the first transition state in the aqueous cleavage of the Ge-F bond of [GeF4-F]⁻ by OH⁻, 3 further explicit waters, etchant at 1 mol/L, associative path; at this point: Ge-O forms and H transfer by B3LYP-D4/C-PCM (remark: continuum solvation is poor at so high a charge) → d(Ge–F) for the bond to the leaving group 1.762 Å, magnitude of the unstable-mode frequency 78 cm-1, length of the forming Ge–O bond 3.367 Å, angle between the incoming and leaving groups at the reaction center 171 degrees
gaseous GeF4(NMe3), name: tetrafluoro(trimethylamine)germanium by ωB97X-D3(BJ) → centre-to-ligand Ge–F distance 1.737 Å, Ge–N separation 2.116 Å, F-Ge-F bond angle (min.) 95 degrees, maximum F-Ge-F angle 119 degrees, smallest ∠(F–Ge–N) 85 degrees, largest fluorine–germanium–nitrogen bond angle 180 degrees
gaseous GeF(NH2)⁺, doublet, cation of: amidofluorogermanium by ωB97X-D3(BJ) → Ge–F separation 1.714 Å, Ge–N separation 2.159 Å, F–Ge–N angle 86 degrees
gaseous GeFI3⁻, doublet, anion of: fluorotriiodogermane by ωB97X-D3(BJ) → Ge–F separation 1.767 Å, centre-to-ligand Ge–I distance 2.668 Å, F–Ge–I angle 98 degrees, I-Ge-I bond angle (min.) 118 degrees, maximum I-Ge-I angle 119 degrees
gaseous GeF3⁻, singlet, anion of: trifluorogermyl radical by ωB97X-D3(BJ) → centre-to-ligand Ge–F distance 1.820 Å, ∠F–Ge–F 95 degrees
gaseous GeF(NH2)2⁻, singlet, anion of: diamidofluorogermanium by ωB97X-D3(BJ) → Ge–F separation 1.885 Å, centre-to-ligand Ge–N distance 1.923 Å, F–Ge–N angle 96 degrees, ∠N–Ge–N 94 degrees
the second intermediate in the aqueous cleavage of the Ge-F bond of Ge(OH)3-F by H2O2 (keeping its O-O bond), 3 further explicit waters, etchant at 1 mol/L, associative path; at this point: adduct by B3LYP-D4/C-PCM → d(Ge–F) for the bond to the leaving group 1.848 Å
gaseous GeF3, name: trifluorogermyl radical by ωB97X-D3(BJ) → centre-to-ligand Ge–F distance 1.725 Å, F-Ge-F bond angle (min.) 106 degrees, maximum F-Ge-F angle 107 degrees
gaseous GeF2, name: difluorogermylene by ωB97X-D3(BJ) → centre-to-ligand Ge–F distance 1.747 Å, ∠F–Ge–F 97 degrees
gaseous GeFCl⁺, doublet, cation of: chlorofluorogermylene by ωB97X-D3(BJ) → Ge–F separation 1.684 Å, Ge–Cl separation 2.067 Å, Cl–Ge–F angle 118 degrees
gaseous GeF(NH2)2⁺, singlet, cation of: diamidofluorogermanium by ωB97X-D3(BJ) → Ge–F separation 1.681 Å, centre-to-ligand Ge–N distance 1.727 Å, F–Ge–N angle 115 degrees, ∠N–Ge–N 130 degrees
second transition state in the aqueous cleavage of the Ge-F bond of Ge(OH)3-F by H2O2 (keeping its O-O bond), 3 further explicit waters, etchant at 1 mol/L, associative path; at this point: H transfer by B3LYP-D4/C-PCM → d(Ge–F) for the bond to the leaving group 1.821 Å, magnitude of the unstable-mode frequency 415 cm-1
the intermediate in the aqueous cleavage of the Ge-F bond of Ge(OH)3-F by H3PO4, 3 further explicit waters, etchant at 1 mol/L, associative path; at this point: adduct by B3LYP-D4/C-PCM → d(Ge–F) for the bond to the leaving group 1.852 Å
the first transition state in the aqueous cleavage of the Ge-F bond of Ge(OH)3-F by OH⁻, 3 further explicit waters, etchant at 1 mol/L, associative path; at this point: Ge-O forms and 2 H transfers by B3LYP-D4/C-PCM → d(Ge–F) for the bond to the leaving group 1.781 Å, magnitude of the unstable-mode frequency 87 cm-1, length of the forming Ge–O bond 2.762 Å, angle between the incoming and leaving groups at the reaction center 169 degrees